r²SCAN predicts that the La5CoAu2 (010) surface (Pbam, orthorhombic) (18.6 Å slab) has an average distance from each atom to its closest neighbor of 2.889 Å, a film thickness t from the outermost nuclear positions of 17.94 Å and a shortest interatomic distance d_min of 2.659 Å.